## monoclinic CoNi7Si2Ge2 (#6), (010) in-plane biaxial strain of +1%
PET-OMat-S (machine-learned potential) results
strain energy: 1.545 meV/atom
mean biaxial stress (tension positive): 2.157 GPa